Calculated properties

formula	symmetry	case	method	result
TiTaC	R3m	neutral C vacancy (site 1 of 2), 24-atom cell	DFT-LDA	density of electronic states g(E) within roughly 0.4 eV on either side of the Fermi level 0.675 states/eV per atom
tetragonal La3SnO2	I4/mmm	H substitutional on O (H_O), 1 in 10	GGA-PBEsol	ΔE_sub 5.27 eV
orthorhombic Ti2NbRuAl4	Pmmm	Ta substitutional on Nb (Ta_Nb), 1 in 4	PET-MAD-S 1.6 (machine-learned potential)	ΔE_sub 0.21 eV
tetragonal CaGe3	I4/mmm	(100) surface plane, 7.6 Å film	r²SCAN	mean nearest-neighbor separation 2.663 Å; slab thickness between the outermost nuclei 6.725 Å; smallest interatomic separation 2.493 Å